DFT results

formula; case; theory; remark; average inverse relaxation time for phonon-defect scattering at 2 THz [ns⁻¹]; average inverse relaxation time for phonon-defect scattering at 3 THz [ns⁻¹]; average inverse relaxation time for phonon-defect scattering at 4 THz [ns⁻¹]; average inverse relaxation time for phonon-defect scattering at 6 THz [ns⁻¹]; average inverse relaxation time for phonon-defect scattering at 8 THz [ns⁻¹]; average inverse relaxation time for phonon-defect scattering at 12 THz [ns⁻¹]
4H-carborundum; Gd_Si, 1×10²⁰ cm⁻³ defects of charge -1 on quasi-cubic Si sites of the 4H lattice, ignoring scattering by free carriers; HSE06 (partly with r2SCAN force constants) + T-matrix and Boltzmann transport; "the same calculation in r2SCAN missed its lab check on dopants that give free carriers; the defect's scattering is probably a little low; from a small supercell, whose images affect the defect strongly"; 8.0; 1200; 110; 64; 92; 90